DFT results

r2SCAN+rVV10 gives wurtzite Al0.67Sc0.33N with Lu on 12.5% of the cation sites (stress-free, one quasi-random Al26Sc16Lu6N48 cell) (remark: not checked against measurements) a lattice constant a of 3.357 Å and a lattice constant c of 4.968 Å.
harmonic transition-state theory on rev-vdW-DF2 predicts that PF_ads → F_ads + P_ads on Mo3Si(110), Si-terminated (remark: this method missed its lab check on barriers) has a log10 of the forward rate constant in s⁻¹ (200 °C) of 12.6, a log10 of the forward rate constant in s⁻¹ (300 °C) of 12.7, a log10 of the forward rate constant in s⁻¹ (400 °C) of 12.7 and a log10 of the backward rate constant in s⁻¹ (300 °C, per site at unit coverages) of 0.8.
r2SCAN meta-GGA gives 4H-SiC (P63mc) with N on 0.781% of the C sites (3.8×10²⁰ cm⁻³) (periodic array of neutral dopants, site beside 4 Si (hexagonal), at the undoped r2SCAN lattice, site symmetry 3m) (remark: not checked against measurements; another form is close in energy, and other methods may prefer it) a lattice strain along c if the cell were freed of -0.030 %, a lattice strain perpendicular to c if the cell were freed of -0.026 %, a linear lattice strain per dopant density of -0.72 Å³ and a theoretical change in the band gap from the dopants' lattice strain alone of 0.000 eV.
r2SCAN meta-GGA gives interstitial H near the interface of SiO2 on the polar faces of 4H-SiC (4.1 Å into the amorphous SiO2 from interface 2, the C face, (000-1), of 4H-SiC against SiO2, bonded to 1 O at charge +1, bonded to 1 Si at charge -1, Fermi level at the VBM of 4H-SiC, against H2 molecules) (remark: one site in one model; not checked against measurements) a formation energy (charge +1) of -0.26 eV, a formation energy (charge 0) of 2.27 eV and a formation energy (charge -1) of 3.99 eV.
PBE0-D3(BJ)//ωB97X-D3(BJ) predicts that dissociative ionization of gaseous NiOCl into NiO + Cl⁺ + 2 e⁻ by electron impact (remark: not checked against measurements) has a thermochemical threshold energy at 0 K of 16.65 eV.
LAK on r2SCAN geometries gives a metal with a share of the trapped electrons at an O vacancy holding one H (charge -1; with two electrons trapped on metals) in amorphous oxide of In and Ga in the atomic ratio 1:1 (remark: such values missed their lab check, which had only other elements; a learned potential made the glass; some sites may ionize in a larger cell; most sites are probably less stable than at charge +1) a size of the quadrupole coupling C_Q of ¹¹⁵In (mean over 13 sites where that is In) of 293 MHz, a size of the quadrupole coupling C_Q of ¹¹⁵In (lowest of 13 sites where that is In) of 133 MHz, a size of the quadrupole coupling C_Q of ¹¹⁵In (highest of 13 sites where that is In) of 508 MHz, a scatter (1σ) of the size of the quadrupole coupling C_Q of ¹¹⁵In (over 13 sites where that is In) of 113 MHz, a size of the quadrupole coupling C_Q of ¹¹⁵In (mean over the 4 sites where it's bonded to 4 O) of 270 MHz and a size of the quadrupole coupling C_Q of ¹¹⁵In (mean over the 4 sites where it's bonded to 5 O) of 197 MHz.
HSE06 on r2SCAN+rVV10 geometries predicts that gadolinium-doped ZrO2 in the polar Pca2_1 phase, Gd on 6.25% of cation sites with compensating V_O on 1.56% of O sites (in-plane lattice fixed to the polar phase's (001) plane at +3% biaxial strain, most stable orientation of this phase, one Zr30Gd2O63 special quasirandom structure) (remark: not checked against measurements; 4f levels left out) has a highest filled level relative to the polar Pca21 film's (aligned at the anions) of -0.02 eV and a lowest empty level relative to the polar Pca21 film's (aligned at the anions) of 0.03 eV.
ωB97M-V//ωB97X-D3(BJ) gives the gas-phase ion-pair formation e⁻ + SnH3Br → SnH3⁺ + Br⁻ + e⁻ (remark: not checked against measurements) a thermochemical threshold energy at 0 K of 7.66 eV.
HSE06 + Boltzmann transport with a constant relaxation time predicts that EuGe2-type CaSi2 (P-3m1) (r²SCAN geometry) (remark: the same calculation in r2SCAN missed its lab check on Hall coefficients for a constant mean free path; the mean Hall coefficient's sign depends on the scattering that is assumed) has an ordinary weak-field Hall coefficient at 295 K (negative if electron-like) (field along a) of 2.25 ×10⁻¹⁰ m³/C, an ordinary weak-field Hall coefficient at 295 K (negative if electron-like) (field along c) of -9.55 ×10⁻¹⁰ m³/C and an ordinary weak-field Hall coefficient at 295 K (negative if electron-like) (averaged over directions) of -1.69 ×10⁻¹⁰ m³/C.
RPBE//rev-vdW-DF2 predicts that CH3C(CH)CH2(a) → CH2C(CH)CH2(a) + H(a) on IrAl(110)-Al/Ir has an activation barrier from the adsorbed reactant of 1.07 eV.
HSE06 ΔSCF on r2SCAN+rVV10 geometries gives a surface O atom (bonded to 2 Al, and to Si of the adsorbate; 0.2 Å above the adsorbate-free surface's top heavy atom) beside reacted SiCl4 (split into Cl3Si (on Al and O) and Cl (on Al)) on bare α-Al2O3(0001) (coverage 0.73 per nm²) (remark: its lab check passed, but had no case like this; other products may be lower) a core-level O 1s binding energy (from the vacuum level of the adsorbate-free surface, calibrated to one measured line) of 537.41 eV and a core-level O 1s binding-energy shift (relative to the substrate's own line) of 2.17 eV.
B2GP-PLYP-D3(BJ)//ωB97X-D3(BJ) gives cleavage of the BHBr–Br bond in gas-phase BHBr2 (remark: not checked against measurements) a bond dissociation energy at 0 K of 4.34 eV.
r2SCAN meta-GGA predicts that a C–O defect pair (C_{i}–O_{i}) in 4H-SiC (4H polytype, charge +2, Cs symmetry, local vibrational mode: the 5th highest of 6 found about its light atoms, mostly of atoms other than the defect's C and O, in a phonon gap) (remark: its lab check passed, but had no case like this; further local modes may be missing) has a harmonic wavenumber of 702 cm-1 and a harmonic wavenumber (¹³C in place of ¹²C at a C 1.39 Å from the defect's C) of 688 cm-1.
r2SCAN on HSE06 geometries predicts that Se on the O site (SeO) in InGaZnO4 (P2/m) (Ga and Zn ordered in rows, charge +3, spin 1/2, on the O site with 1 Ga and 3 In at a mean 2.15 Å, about C1 symmetry, nucleus: Ga with 4 O at 1.81 to 1.93 Å and 1 Se at 2.63 Å, 2.63 Å from the atom with the most spin) (remark: this charge is never the stable one; the sign means little, as η is near 1) has a quadrupole coupling eQVzz/h of ⁶⁹Ga of 29.8 MHz.
HSE06-D3(BJ)//r2SCAN+rVV10 gives the reaction O-H* + MoCl5 → O-MoCl4* + HCl at a full inhibitor layer of 1,3-diisopropylimidazol-2-ylidene (bound by IiPr + H* → C9H17N2*; 0.7 per nm²) on a-SiO2 (4.1 OH/nm²) (surface cell area 1.45 nm²) (remark: not checked against measurements; an unconfirmed saddle; one patch of a glass that a learned potential made; the slab has a lower form) a transition-state energy (relative to the separated reactants) of -0.34 eV, an activation barrier (from the adsorbed state) of 1.99 eV and a shift of the transition-state energy by the inhibitor (inhibited less uninhibited surface, each at its best site) of 0.17 eV.
r2SCAN+rVV10//rev-vdW-DF2 gives the reaction Ru(acac)2(CO)2* → Ru(CH3C(O)CC(CH3)O)(acac)(CO)2* + H* on Al-terminated RuAl(100) (acac: acetylacetonate) (remark: this method puts whole depositions too far uphill; a bond is so stretched that an adsorbate may be little more than its pieces) a reaction energy (each species adsorbed separately) of -0.77 eV.
r2SCAN+rVV10 gives Sc-doped layered hexagonal AlN (41.7% of cation sites, layers held flat) (σ = 0, single SQS configuration, Al28Sc20N48) a mean Bader charge of Al of 2.51 e, a mean Bader charge of Sc of 1.88 e and a mean Bader charge of N of -2.25 e.
r2SCAN meta-GGA predicts that an In atom (bonded to 6 O at 2.08 to 2.58 Å) in amorphous oxide of In and Ga in the atomic ratio 3:1 (pristine structure from quench run 2) (remark: such values missed their lab check, which had only other elements; a learned potential made the glass; the sign means little, as η is near 1) has a quadrupole coupling C_Q of ¹¹⁵In of -295 MHz and a field-gradient asymmetry η of 0.90.
r2SCAN+rVV10//rev-vdW-DF2 gives the reaction Ru(dmpd)2(g) + 3 H2(g) → Ru(s) + 7 C2H4(g) (dmpd: 2,4-dimethylpentadienyl) (remark: this method missed its lab check, putting depositions too far uphill) an electronic reaction energy of 2.69 eV, a reaction free energy with each gas at 1 bar (200 °C) of -0.22 eV, a reaction free energy with each gas at 1 bar (300 °C) of -0.84 eV and a reaction free energy with each gas at 1 bar (400 °C) of -1.45 eV.
r2SCAN meta-GGA predicts that an O atom (bonded to 3 Ga; 3.11 Å from the defect) at interstitial H (charge -1; as a hydroxyl; nearest metals Ga at 2.5 Å, Ga at 2.5 Å, Zn at 2.9 Å, Ga at 3.0 Å and Ga at 3.2 Å) in amorphous oxide of Ga and Zn in the atomic ratio 2:1 (remark: such values missed their lab check; a learned potential made the glass; metals trap two of the electrons, and in HSE06 such forms are almost never as stable as charge +1; includes a lasting rearrangement of the glass; the sign means little, as η is near 1) has a quadrupole coupling C_Q of ¹⁷O of -5.90 MHz and a field-gradient asymmetry η of 0.97.
r2SCAN+rVV10//rev-vdW-DF2 gives the reaction NiCp2* → Ni(Cp)* + (Cp)* on Ni/Si-terminated NiSi(111) precovered with 2.6 Si per nm² (supercell area of 1.54 nm²) (remark: the same calculation in rev-vdW-DF2 missed its lab check on clean surfaces' barriers; the path may rise further; only an estimate, as no saddle converged) an activation barrier from the adsorbed reactant of 1.38 eV and an energy of the transition state relative to the gas-phase reactant of -0.12 eV.
rev-vdW-DF2 predicts that CH2OH* dissociation to HCHO* and H* on Mo/Si-terminated t-MoSi2(110) has a O-H distance in the transition state (breaking bond) of 1.30 Å, a magnitude of the transition state's imaginary frequency (rigid slab) of 1311 cm-1, a net Bader charge on the adsorbate in the transition state of -0.95 e and a zero-point correction to the forward barrier of -0.21 eV.
PBEsol + Boltzmann transport with a constant mean free path predicts that MgIn (P4/mmm) (r2SCAN structure) (remark: the same calculation in r2SCAN missed its lab check; the mean Hall coefficient's sign depends on the scattering that is assumed) has an ordinary weak-field Hall coefficient at 295 K (negative if electron-like) (field along a) of -0.350 ×10⁻¹⁰ m³/C, an ordinary weak-field Hall coefficient at 295 K (negative if electron-like) (field along c) of -0.101 ×10⁻¹⁰ m³/C and an ordinary weak-field Hall coefficient at 295 K (negative if electron-like) (averaged over directions) of -0.267 ×10⁻¹⁰ m³/C.
r2SCAN meta-GGA gives Re on the Ga site (ReGa) in hexagonal GaN (total magnetic moment 0 μB for q = +4 and 1 μB for q = +3) (remark: an unsure charge correction; one charge would lose its carrier to a band) a mass-weighted displacement ΔQ between the charge states (+4/+3) of 1.31 amu^½ Å and a largest displacement of an atom between the charge states (+4/+3) of 0.06 Å.